{"compound": "palladium silicide", "space_group": "P-62m, hexagonal", "system": "Si interstitial", "method": "r2SCAN meta-GGA", "remark": "the crystal distorts easily, so it may depend on the cell; a host atom left its site as it relaxed; may depend on the cell's size", "relaxation volume (180-site supercell) [Å³]": 16.9, "distance from the defect atom to the nearest Pd atom [Å]": 2.35, "Bader charge of the Si defect atom [e]": 0.85}
{"compound": "monoclinic hafnia", "space_group": "P2_1/c, monoclinic", "system": "F in an interstitial position, in the most stable geometry along its diffusion pathway", "method": "DFT (PBEsol)", "remark": "not checked against measurements", "relaxation volume (charge -1, Fermi level at the valence band top) [Å³]": 5.4, "relaxation volume (charge -1, Fermi level at the conduction band bottom) [Å³]": 3.9}